When Bi2Sn2TeS4 (Cm, no. 8) is calculated with DFT (r2SCAN), the electron band mass is 0.28 m₀. We ran DFT (r2SCAN) on MgBe2Zn2S5 (R3m) and found that its electron band mass is 0.43 m₀. When the silver sodium tin chloride AgNaSn2Cl6 (R3, no. 146) is calculated with DFT (r2SCAN), the electron band mass is 1.11 m₀. We ran DFT (r2SCAN) on ordered Mg0.125Zn0.875S0.125Se0.875 (P3m1, no. 156) and found that its electron band mass is 0.15 m₀. We ran DFT (r2SCAN) on ordered Ba0.5Ca0.5HfO3 (Imm2, no. 44) and found that its electron band mass is 0.85 m₀. When ordered Ba0.5Sr0.5TeO3 (R-3, no. 148) is calculated with hybrid DFT (HSE06), the electron band mass is 2.72 m₀. When the cesium sodium cadmium sulfide CsNaCdS2 (I-4m2, no. 119) is calculated with BLYP, the electron band mass is 0.26 m₀. When Zr3GeO8 (P-43m, no. 215) is calculated with DFT-LDA, the electron band mass is 1.95 m₀. We ran DFT (r2SCAN) on Sc2Se2Te (Immm, no. 71) and found that its electron band mass is 0.60 m₀. When SnInAgTe2Se2 (P1, no. 1) is calculated with DFT (PBEsol), the electron band mass is 0.06 m₀. We ran DFT (r2SCAN) on Rb3AsSe4 (I-43m, no. 217) and found that its electron band mass is 0.76 m₀. When SnCdNaCsS4 (I-4, no. 82) is calculated with DFT (r2SCAN), the electron band mass is 0.32 m₀. When BaAgBiSe3 (P21/m) is calculated with mTASK, the electron band mass is 0.36 m₀. When ordered Zn0.2Cd0.8S0.6Te0.4 (P1, no. 1) is calculated with DFT (r2SCAN), the electron band mass is 0.12 m₀. We ran OFR2 on the yttrium scandium aluminum oxide Y2ScAlO6 (C2/m, no. 12) and found that its electron band mass is 0.97 m₀. When ordered AlAs0.5Sb0.5 (P-4m2, no. 115) is calculated with MS2, the electron band mass is 0.21 m₀. When the sodium lithium bismuth bromide NaLi2BiBr6 (R3, no. 146) is calculated with AM05, the electron band mass is 0.93 m₀. When In2CuPSe2 (I-4m2, no. 119) is calculated with hybrid DFT (HSE06), the electron band mass is 0.08 m₀. We ran optB88-vdW on Ag3TiF7 (R3m) and found that its electron band mass is 0.67 m₀. We ran DFT (r2SCAN) on Mg2SrO3 (P-3m1) and found that its electron band mass is 0.72 m₀. We ran DFT-LDA on the barium scandium lithium oxide Ba2ScLiO4 (P4/mmm, no. 123) and found that its electron band mass is 0.53 m₀. When ordered NaMgP0.5Sb0.5 (P4mm, no. 99) is calculated with MGGAC, the electron band mass is 0.39 m₀. We ran r²SCAN+D3(BJ) on SiGe3N4O2 (P1) and found that its electron band mass is 0.37 m₀. We ran DFT (r2SCAN) on ordered CuGa0.5Al0.5S1.5Se0.5 (P1, no. 1) and found that its electron band mass is 0.20 m₀. When the rubidium actinium bismuth sulfide Rb2AcBiS4 (P2/m, no. 10) is calculated with mTASK, the electron band mass is 0.50 m₀. When KRhO2 (P-3m1) is calculated with r²SCAN+D3(BJ)-ATM, the electron band mass is 1.07 m₀. We ran DFT (r2SCAN) on PbMg4Te2SSe2 (Cm) and found that its electron band mass is 0.48 m₀. We ran DFT (r2SCAN) on MnCu2SiS3Te (Cm, no. 8) (remark: not the ground state) and found that its electron band mass is 1.38 m₀. We ran DFT (r2SCAN) on ordered Al0.5In0.5WO4 (P-3m1, no. 164) (remark: doubtful) and found that its electron band mass is 2.44 m₀. When Zn3Mg3S4Te2 (P3m1, no. 156) is calculated with DFT (r2SCAN), the electron band mass is 0.21 m₀. When the sodium indium sulfide NaInS2 (R3m, no. 160) is calculated with DFT (PBEsol) (remark: doubtful), the electron band mass is 0.53 m₀. When the scandium bismuth indium oxide ScBi2InO6 (R3, no. 146) is calculated with HLE17, the electron band mass is 0.77 m₀.